Calculated properties

La4RuIr (Cmmm)
functional: r2SCAN+SOC
density of states within about 0.2 eV of the Fermi energy: 0.642 states/eV per atom

ReO₃ (P6/mmm), (101̄0) surface, film thickness 12.3 Å
functional: vdW-DF-cx
density of states within about 0.2 eV of the Fermi energy: 0.259 states/eV per atom

Ru2Al3 (I4/mmm)
functional: r2SCAN+rVV10
density of states within about 0.2 eV of the Fermi energy: 0.241 states/eV per atom

Ti3Ir (Fm-3m), (110) surface, 6.6 Å film
functional: r2SCAN+SOC
density of states within about 0.2 eV of the Fermi energy: 1.421 states/eV per atom

IrV₅ (Cmmm)
functional: DFT-LDA
density of states within about 0.2 eV of the Fermi energy: 0.791 states/eV per atom

Al₃Rh₂ (P3̄m1)
functional: vdW-DF3-opt1
density of states within about 0.2 eV of the Fermi energy: 0.570 states/eV per atom

K₂BF₆ (Cm), (0 1 0) surface, film thickness 5.2 Å
functional: r2SCAN+rVV10
density of states within about 0.2 eV of the Fermi energy: 0.619 states/eV per atom

Co2Pt (I41/amd), (001) surface, 5.5 Å film
functional: r2SCAN meta-GGA
density of states within about 0.2 eV of the Fermi energy: 0.714 states/eV per atom
degree of spin polarisation around EF: -72.22 %
max. atomic spin moment ms: 2.140 μ_B